Simulation summary

We ran r2SCAN+rVV10 on KMgC3Sb in P-3m1 and found that its magnetic moment is 0.0 μB/atom.

We ran r2SCAN on CoLaN3 in C2/m (temperature: 300, grain: 50) and found that its lattice thermal conductivity in its best direction at 300 K by the Boltzmann equation in r2SCAN is 4.47 W/(m K), its lattice thermal conductivity in its worst direction at 300 K by the Boltzmann equation in r2SCAN is 2.30 W/(m K), its ratio of the best direction's lattice thermal conductivity to the worst's at 300 K by the Boltzmann equation in r2SCAN is 1.94, its mean lattice thermal conductivity with one isotope of each element at 300 K by the Boltzmann equation in r2SCAN is 3.06 W/(m K), its mean width of the phonons, as a share of their frequency, at 300 K by the Boltzmann equation in r2SCAN is 3.0 % and its share of the lattice thermal conductivity that is tunnelling between modes at 300 K by the Boltzmann equation in r2SCAN is 6 %.

When Sr3As2O3Te3 in R3m is calculated with r2SCAN+rVV10, the formation energy is -1.8 eV/atom.

When BeRh6MgP3 in P-6m2 is calculated with PBEsol with the coupling to phonons, the Sommerfeld coefficient γ is 12.86 mJ/(mol K²).

We ran r2SCAN on Cu5P2 in Ibam and found that its density is 7.28 g/cm³, its energy above competing phases is 71 meV/atom, its cohesive energy is 3.78 eV/atom and its states at Fermi level is 0.26 per eV per atom.

We ran r2SCAN on BaPdP2 in Cmcm and found that its volume is 24 Å³/atom.

We ran Boltzmann equation in PET-MAD (on a structure that the potential relaxed and DFT didn't) on PdSiTe in P213 (temperature: 300, grain: 50) and found that its mean lattice thermal conductivity at 300 K by the Boltzmann equation in a learned potential is 15.50 W/(m K), its lattice thermal conductivity in its best direction at 300 K by the Boltzmann equation in a learned potential is 15.50 W/(m K), its lattice thermal conductivity in its worst direction at 300 K by the Boltzmann equation in a learned potential is 15.5 W/(m K), its ratio of the best direction's lattice thermal conductivity to the worst's at 300 K by the Boltzmann equation in a learned potential is 1.00, its mean lattice thermal conductivity with one isotope of each element at 300 K by the Boltzmann equation in a learned potential is 16.30 W/(m K) and its mean width of the phonons, as a share of their frequency, at 300 K by the Boltzmann equation in a learned potential is 0.4 %.

We ran r2SCAN+rVV10 on Tl5Se2Cl in P4/ncc and found that its electron effective mass is 0.40 m_e.

When NiYC in P42/mmc is calculated with r2SCAN, quasi-harmonic to first order, the mean linear thermal expansion at 300 K by r2SCAN is 6.2 10⁻⁶/K, the mean linear thermal expansion from 300 to 1000 K by r2SCAN is 7.3 10⁻⁶/K, the mean Grüneisen parameter at 300 K by r2SCAN is 1.15 and the thermal pressure coefficient at 300 K by r2SCAN is 2.55 MPa/K.

When HfNBr in Pmmn is calculated with r2SCAN+D4 (remark: without LO-TO splitting), the highest zone-center phonon is 687 cm-1.

When FeAgSe2 in Pmc21 is calculated with HSE06, the calculated band gap is 1.6 eV. Experiment gives FeAgSe2 (phase not stated) a band gap of 0.3 eV.

We ran isotropic Eliashberg theory in PBEsol on PbInHg in P3m1 and found that its superconducting temperature by isotropic Eliashberg theory is 4.0 K.